DFT results

1. monoclinic HfO$_2$, Cu interstitial defect complexed with a substitutional Lu impurity at the Hf site, charge -1, spin 1/2, about C1 symmetry, nucleus: O with 4 Hf at 2.08 to 2.30 Å and 1 Cu at 2.22 Å, 2.22 Å from the atom with the most spin: r²SCAN on HSE06 geometries (remark: this charge is never the stable one) quadrupole coupling eQVzz/h of ¹⁷O 1.22 MHz, net spin on the atom (in its Voronoi cell) 0.074 electrons
2. regular Si-Si bond with added 2 H near the interface of SiO2 on relaxed Si0.25Ge0.75(001), 0.7 Å from interface 2 on the Si$_{0.25}$Ge$_{0.75}$ side: HSE06 (remark: one site in one model; the passivant doesn't stay bonded at the defect; the defect moves or rebonds away from this site) net spin moment (charge state +1) 1 μB, largest Hirshfeld spin of one atom, on Si (charge state +1) 0.48 μB
3. Pt(111)-(2×2) with 0.25 ML of O in fcc sites, C atom (in C8H10O2Ru; bonded to 3 C and Ru; one of 2 alike) of the adsorbed product of the step Ru(dmbd)(CO)3 → Ru(dmbd)(CO)2* + CO* (dmbd = 2,3-dimethylbutadiene), 0.94 nm⁻² coverage: RPBE ΔSCF on r²SCAN+rVV10 geometries (remark: not checked against measurements; the program warned about the relaxation's electronic state; the product may have lower forms) core-level C 1s binding-energy shift (relative to C bonded to 3 C and Ru in gaseous Ru(dmbd)(CO)3, after adding the adsorbate-free surface's work function) -0.62 eV
4. Ge grain-boundary diffusion in the Σ = 11 (113)[1$\bar{1}$0] symmetric tilt GB of FCC Ir: r²SCAN (remark: this method missed its lab check) segregation energy from its most stable site in bulk Ir (negative if bound) -0.57 eV
5. α-cristobalite SiO$_2$(101) surface with 4.9 single silanol groups per nm², band of the C-O stretch of CO bonded to Ru (the higher in wavenumber of 2 such; one mode per cell) at the reacting site after the step O-Ru(C5H5)(CO)2* + H2O → O-Ru(OH)(CO)2* + CpH (earlier: RuCpEt(CO)2 binds at O-H and loses Et as C2H6), cell area 1.6 nm²: r²SCAN+rVV10 (remark: such values missed their lab check in r2SCAN+rVV10; the product may have lower forms) harmonic wavenumber 2140 cm-1, harmonic wavenumber with D in place of H 2141 cm-1
6. Re (space group P6$_3$/mmc), free-standing (10$\bar{1}$0) slab, 1.91 nm thick,, 16-atomic-layer slab, Re termination on both sides, each cut 0.80 Å above the adjacent layer, 300 K, current ∥ [0001]: PBEsol + non-self-consistent spin-orbit coupling on rescaled r²SCAN geometries (remark: not checked against measurements) ballistic conductance per width (Fermi level shifted by -0.2 eV) 22.7 G₀/nm, ballistic conductance per width (Fermi level shifted by -0.1 eV) 21.0 G₀/nm, ballistic conductance per width (Fermi level shifted by +0.1 eV) 19.7 G₀/nm, ballistic conductance per width (Fermi level shifted by +0.2 eV) 18.9 G₀/nm
7. zircon-type ZrSiO$_4$, substitutional N impurity at the O site: DD-RSH-CAM distance from the N atom to its nearest neighbour, Si (charge -1) 1.66 Å, displacement of the N atom from the lattice site (charge -1) 0.06 Å
8. gallium arsenide (GaAs) (space group F$\bar{4}$3m), gallium antisite on the arsenic sublattice at the Ga-core Lomer dislocation, Burgers vector 1/2⟨110⟩, line along ⟨110⟩, glide plane (001), core structure: 5/7 ring, one defect per 16.0 Å of line: r²SCAN (remark: this method missed its lab check in Si; may be much too strong, as the cell's other dislocations add to the shear; the crystal between the cell's cores is strongly sheared) binding energy to the dislocation (positive if they attract, charge +1) 1.08 eV, binding energy to the dislocation (positive if they attract, charge 0) 0.95 eV, binding energy to the dislocation (positive if they attract, charge -1) 0.77 eV
9. Pt/Zr(0001) (single adatom, B step, triangular microfacet): RPBE (remark: the same calculation in r2SCAN+rVV10 missed its lab check on metal adatoms; the program warned about an electronic state; the slab's magnetism may be an artefact) adsorption energy at the step's foot, from the free atom (negative if bound) -6.890 eV
10. Al(CH3)2Cl adsorbed on Al/Sc-terminated Al3Sc(111) precovered with 5.2 I per nm², 1.16 nm² cell: rev-vdW-DF2 (remark: the layer rearranges into a higher form than its reference, and a lower one may exist) shortest bond from adsorbate Cl to surface Sc 2.61 Å, Al-C bond length within the adsorbate 1.96 Å, Al-Cl bond length within the adsorbate 2.28 Å
11. HCO(ads) → CH(ads) + O(ads) on Mo$_3$Si(110) (Si termination, Si precoverage 17.7 nm⁻²), surface cell area 1.35 nm²: harmonic transition-state theory on rev-vdW-DF2 (remark: this method missed its lab check on clean surfaces' barriers; the surface itself rearranges; the search may have missed a lower arrangement of the layer) log10 of the forward rate constant in s⁻¹ (200 °C) 9.5, log10 of the forward rate constant in s⁻¹ (300 °C) 10.1, log10 of the forward rate constant in s⁻¹ (400 °C) 10.6
12. Br-covered Si(100)-p(2×1) with all dimers doubly occupied (one Br per dimer Si), surface Si atom (bonded to 3 Si, and to C of the adsorbate; 2.0 Å below the adsorbate-free surface's top heavy atom) beside reacted AlMe2Cl (split into CH3AlBrCl (with Br from the slab, with no bond to the surface) and CH3 (on Si)), 0.85 nm⁻² coverage: r²SCAN ΔSCF on r²SCAN+rVV10 geometries (remark: its lab check passed, but had no case like this; other products may be lower) core-level Si 2p3/2 binding energy (from the vacuum level of the adsorbate-free surface, calibrated to one measured line) 104.77 eV, core-level Si 2p3/2 binding-energy shift (relative to the substrate's own line) 0.09 eV, initial-state part of the Si 2p3/2 shift (relative to the substrate's own line) -0.15 eV, final-state (screening) part of the Si 2p3/2 shift (relative to the substrate's own line) 0.24 eV